{"compound": "matlockite-type SrClF", "space_group": "P4/nmm", "method": "derived from diffusion Monte Carlo on cohesion (with LDA's fixed nodes) and from the RPA on formation and cohesion (on r2SCAN's orbitals)", "cohesive-energy deficit in the random-phase approximation (RPA) [eV/atom]": 0.23}
{"compound": "rhombohedral Sr2O(CN2)", "space_group": "R-3m", "method": "derived from diffusion Monte Carlo on cohesion (with LDA's fixed nodes) and from the RPA on formation and cohesion (on r2SCAN's orbitals)", "cohesive-energy deficit in the random-phase approximation (RPA) [eV/atom]": 0.24}
{"compound": "Ba2Se3", "space_group": "C2/m", "method": "derived from diffusion Monte Carlo on cohesion (with LDA's fixed nodes) and from the RPA on formation and cohesion (on r2SCAN's orbitals)", "cohesive-energy deficit in the random-phase approximation (RPA) [eV/atom]": 0.17}
{"compound": "rhombohedral Al2CS", "space_group": "R-3m", "method": "derived from diffusion Monte Carlo on cohesion (with LDA's fixed nodes) and from the RPA on formation and cohesion (on r2SCAN's orbitals)", "cohesive-energy deficit in the random-phase approximation (RPA) [eV/atom]": 0.26}
{"compound": "triclinic LiC3H2N7·H2O", "space_group": "P-1", "method": "derived from diffusion Monte Carlo on cohesion (with LDA's fixed nodes) and from the RPA on formation and cohesion (on r2SCAN's orbitals)", "cohesive-energy deficit in the random-phase approximation (RPA) [eV/atom]": 0.21}
{"compound": "Ba3P4", "space_group": "Fdd2", "method": "derived from diffusion Monte Carlo on cohesion (with LDA's fixed nodes) and from the RPA on formation and cohesion (on r2SCAN's orbitals)", "cohesive-energy deficit in the random-phase approximation (RPA) [eV/atom]": 0.02}
{"compound": "rock-salt NaF", "method": "derived from diffusion Monte Carlo on cohesion (with LDA's fixed nodes) and from the RPA on formation and cohesion (on r2SCAN's orbitals)", "cohesive-energy deficit in the random-phase approximation (RPA) [eV/atom]": 0.16}
{"compound": "monoclinic BaSI", "space_group": "C2/m", "method": "derived from diffusion Monte Carlo on cohesion (with LDA's fixed nodes) and from the RPA on formation and cohesion (on r2SCAN's orbitals)", "cohesive-energy deficit in the random-phase approximation (RPA) [eV/atom]": 0.17}
{"compound": "trigonal Mg2Al2S5", "space_group": "P-3m1", "method": "derived from diffusion Monte Carlo on cohesion (with LDA's fixed nodes) and from the RPA on formation and cohesion (on r2SCAN's orbitals)", "cohesive-energy deficit in the random-phase approximation (RPA) [eV/atom]": 0.19}
{"compound": "trigonal Mg3Se2S", "space_group": "P-3m1", "method": "derived from diffusion Monte Carlo on cohesion (with LDA's fixed nodes) and from the RPA on formation and cohesion (on r2SCAN's orbitals)", "cohesive-energy deficit in the random-phase approximation (RPA) [eV/atom]": 0.16}
{"compound": "antimonselite (Sb2Se3)", "method": "derived from diffusion Monte Carlo on cohesion (with LDA's fixed nodes) and from the RPA on formation and cohesion (on r2SCAN's orbitals)", "cohesive-energy deficit in the random-phase approximation (RPA) [eV/atom]": 0.01}
{"compound": "augelite (Al2(PO4)(OH)3)", "method": "derived from diffusion Monte Carlo on cohesion (with LDA's fixed nodes) and from the RPA on formation and cohesion (on r2SCAN's orbitals)", "cohesive-energy deficit in the random-phase approximation (RPA) [eV/atom]": 0.27}
{"compound": "orthorhombic Ba3MgO4", "space_group": "Amm2", "method": "derived from diffusion Monte Carlo on cohesion (with LDA's fixed nodes) and from the RPA on formation and cohesion (on r2SCAN's orbitals)", "cohesive-energy deficit in the random-phase approximation (RPA) [eV/atom]": 0.15}
{"compound": "rhombohedral TeO3", "space_group": "R-3c", "method": "derived from diffusion Monte Carlo on cohesion (with LDA's fixed nodes) and from the RPA on formation and cohesion (on r2SCAN's orbitals)", "cohesive-energy deficit in the random-phase approximation (RPA) [eV/atom]": -0.14}
{"compound": "Sr(SH)I", "space_group": "P63mc", "method": "derived from diffusion Monte Carlo on cohesion (with LDA's fixed nodes) and from the RPA on formation and cohesion (on r2SCAN's orbitals)", "cohesive-energy deficit in the random-phase approximation (RPA) [eV/atom]": 0.19}
{"compound": "orthorhombic NH4CaCl3", "space_group": "Pmc2_1", "method": "derived from diffusion Monte Carlo on cohesion (with LDA's fixed nodes) and from the RPA on formation and cohesion (on r2SCAN's orbitals)", "cohesive-energy deficit in the random-phase approximation (RPA) [eV/atom]": 0.19}
{"compound": "monoclinic C6O2F4", "space_group": "P2_1/c", "method": "derived from diffusion Monte Carlo on cohesion (with LDA's fixed nodes) and from the RPA on formation and cohesion (on r2SCAN's orbitals)", "cohesive-energy deficit in the random-phase approximation (RPA) [eV/atom]": 0.37}
{"compound": "zinc-blende BeSe", "space_group": "F-43m", "method": "derived from diffusion Monte Carlo on cohesion (with LDA's fixed nodes) and from the RPA on formation and cohesion (on r2SCAN's orbitals)", "cohesive-energy deficit in the random-phase approximation (RPA) [eV/atom]": 0.16}
{"compound": "monoclinic SrAlSiN3", "space_group": "Cc", "method": "derived from diffusion Monte Carlo on cohesion (with LDA's fixed nodes) and from the RPA on formation and cohesion (on r2SCAN's orbitals)", "cohesive-energy deficit in the random-phase approximation (RPA) [eV/atom]": 0.19}
{"compound": "orthorhombic SiP", "space_group": "Cmc2_1", "method": "derived from diffusion Monte Carlo on cohesion (with LDA's fixed nodes) and from the RPA on formation and cohesion (on r2SCAN's orbitals)", "cohesive-energy deficit in the random-phase approximation (RPA) [eV/atom]": 0.08}
{"compound": "tetragonal SrBe2N2", "space_group": "I4/mcm", "method": "derived from diffusion Monte Carlo on cohesion (with LDA's fixed nodes) and from the RPA on formation and cohesion (on r2SCAN's orbitals)", "cohesive-energy deficit in the random-phase approximation (RPA) [eV/atom]": 0.13}
{"compound": "SrCaCl2F2", "space_group": "P4/nmm", "method": "derived from diffusion Monte Carlo on cohesion (with LDA's fixed nodes) and from the RPA on formation and cohesion (on r2SCAN's orbitals)", "cohesive-energy deficit in the random-phase approximation (RPA) [eV/atom]": 0.19}
{"compound": "Sr2Ca2P2O", "space_group": "I4/mmm", "method": "derived from diffusion Monte Carlo on cohesion (with LDA's fixed nodes) and from the RPA on formation and cohesion (on r2SCAN's orbitals)", "cohesive-energy deficit in the random-phase approximation (RPA) [eV/atom]": 0.14}
{"compound": "MgAl10O16", "space_group": "Cm", "method": "derived from diffusion Monte Carlo on cohesion (with LDA's fixed nodes) and from the RPA on formation and cohesion (on r2SCAN's orbitals)", "cohesive-energy deficit in the random-phase approximation (RPA) [eV/atom]": 0.31}